DFT results

Formula, Symmetry, Theory, Result
calcium aluminum tin oxide (CaAl₂SnO₆), R3, SevenNet-0 (machine-learned potential), c44 67.71 GPa; Poisson's ratio (Voigt–Reuss–Hill average) 0.285; polycrystalline P-wave velocity 7.263 km s⁻¹; polycrystalline shear wave velocity 3.983 km s⁻¹; Debye temperature derived from elastic moduli 600.7 K
LiCdPO₄, I-4, MACE-MPA-0+D3(BJ) (machine-learned potential), c44 26.37 GPa; Poisson's ratio (Voigt–Reuss–Hill average) 0.350; polycrystalline P-wave velocity 4.850 km s⁻¹; polycrystalline shear wave velocity 2.327 km s⁻¹; Debye temperature derived from elastic moduli 328.4 K
TiFe2Cr, P4/mmm, MACE-MPA-0 (machine-learned potential), c44 96.79 GPa; Poisson's ratio (Voigt–Reuss–Hill average) 0.271; polycrystalline P-wave velocity 5.878 km s⁻¹; polycrystalline shear wave velocity 3.292 km s⁻¹; Debye temperature derived from elastic moduli 472.8 K
In₂AlAs₂Sb, I-4m2, PET-MAD-S 1.6 (machine-learned potential), c44 36.26 GPa; Poisson's ratio (Voigt–Reuss–Hill average) 0.290; Vickers hardness (empirical model) 4.164 GPa; polycrystalline P-wave velocity 4.253 km s⁻¹; polycrystalline shear wave velocity 2.314 km s⁻¹; Debye temperature derived from elastic moduli 251.9 K